Calculated properties

With PBE, we obtain for rock-salt NbC (Fm-3m) (-1.5% biaxial strain in the (111) plane) a density of states within about 0.2 eV of the Fermi level of 0.365 states/eV per atom, a mean Fermi velocity of 8.053 10⁵ m/s, an energy relative to the unstrained cell of 9.325 meV/atom and a mean in-plane stress, positive in tension of -8.957 GPa. Calculations on LaNi2Ge2 (I4/mmm) with r2SCAN yield a density of states within about 0.2 eV of the Fermi level of 0.737 states/eV per atom.